DFT-PBE predicts that CaNb₄O₁₆SrZr₂ in C2 has a mass per unit volume of 5.258 g cm⁻³, a mean nearest-neighbour (NN) spacing of 1.954 Å, an a-axis length of 7.579 Å, a b of 11.05 Å, a cell parameter along the c axis of 7.075 Å and a ∠(a, c) of the conventional cell of 92.09 degrees.